Calculated properties

DFT (PBEsol) predicts that barite (BaSO$_4$) has a net magnetization of 0.00 μB/atom. DFT (r2SCAN) gives KPb12MoS14 (R-3) (remark: the magnetic order is undecided) a net magnetization of 0.11 μB/atom. DFT (r2SCAN) predicts that cubic Cu2 Te4 W1 (I$\bar{4}$3m, cubic) has a net magnetization of 0.00 μB/atom. r2SCANh predicts that Cu15IrB16Se16S16 (P1) has a net magnetization of 0.00 μB/atom. r2SCAN+rVV10 gives TiNb6Se13 (P21/m) (remark: the magnetic order is undecided) a net magnetization of 0.00 μB/atom. DFT (r2SCAN) predicts that L21 Ru$_2$MnSi has a net magnetization of 0.00 μB/atom. r2SCAN+rVV10 gives tetragonal Bi1 Zr2 (I4/mmm, tetragonal) a net magnetization of 0.00 μB/atom. DFT (r2SCAN) gives Ba7Ca8AgO16 (Pm) a net magnetization of 0.00 μB/atom. DFT (r2SCAN) gives orthorhombic Po2 Th1 (Pnma, orthorhombic) a net magnetization of 0.00 μB/atom. r2SCAN+rVV10 predicts that tetragonal Ba1 Be4 N4 Sr1 (P4/mmm, tetragonal) has a net magnetization of 0.00 μB/atom. r2SCAN+U+rVV10 predicts that trigonal Co2 O6 Te1 Ti1 (P$\bar{3}$, trigonal) has a net magnetization of 0.00 μB/atom. r2SCAN+U gives monoclinic O53 Ti25 W1 (C2, monoclinic) a net magnetization of 0.00 μB/atom. r2SCAN+rVV10 gives TiNb12Se25 (Pm) (remark: the magnetic order is undecided) a net magnetization of 0.21 μB/atom. DFT (r2SCAN) gives rhombohedral B2 C4 Hf3 Sc2 (R$\bar{3}$m, rhombohedral) a net magnetization of 0.00 μB/atom. DFT (r2SCAN) gives monoclinic Ge1 Hf2 Si3 (C2, monoclinic) a net magnetization of 0.00 μB/atom. r2SCAN+rVV10 gives Ga4SbAsP2 (Pc) a net magnetization of 0.00 μB/atom.